Computed values

monoclinic HfO2 [P21/c], F on O's site next to a vacancy of Hf / r²SCAN (remark: the host may rearrange around F_O–v_Hf(+1); the host may rearrange around v_Hf(0)) / E_bind (energy cost of separating the pair) for F_O¹⁺ + V_Hf⁰ -> (F_O–V_Hf)¹⁺ 0.33 eV